Calculations on a pair made of a Ti vacancy defect and a Mn dopant on a Ti site (Vac(Ti)–Mn(Ti)) in rock salt TiN in Fm3̄m (in the most stable geometry along its diffusion pathway) with r2SCAN (remark: not checked against measurements) yield a local moment on the solute of 3.8 μB and a change in the total moment from the defect of 4.2 μB.